Within r²SCAN, Ac5Nb2O12 (space group C2/m) is found to have a calculated Eg of 0.95 eV.

Ni5Co (space group #187) was studied in r²SCAN, where its calculated Eg equals 0.00 eV.

Within HSE, RuZnSr2O6 (space group #14) is found to have a calculated Eg of 0.91 eV.

Sr3CrSbO7 (space group I4mm) was studied in HSE, where its calculated Eg equals 1.90 eV.

Within r²SCAN, Ga2Ni4Sc3 (space group #12) is found to have a calculated Eg of 0.00 eV.

Nb3K3Si2O13 (space group #190) was studied in r²SCAN, where its calculated Eg equals 2.76 eV.

Within HSE, CuTl2ICl3 (space group #71) is found to have a calculated Eg of 0.00 eV.

Within HSE, GaInSr2Te5 (space group #36) is found to have a calculated Eg of 1.09 eV.

C6H8BrNO (space group #14) was studied in HSE, where its calculated Eg equals 4.77 eV.

Gd2O2CN2 (space group #194) was studied in HSE, where its calculated Eg equals 5.09 eV.

Within HSE, KSn4P3O12 (space group #161) is found to have a calculated Eg of 4.80 eV.

Ta3Zn2Bi3O14 (space group #166) was studied in HSE, where its calculated Eg equals 3.65 eV.